Computed values

Calculations on TmOI (P4/nmm) (at 600 K) with r2SCAN+rVV10 yield a frequency at 50% cumulative lattice thermal conductivity of 62 cm-1 and a frequency at 90% cumulative lattice thermal conductivity of 435 cm-1.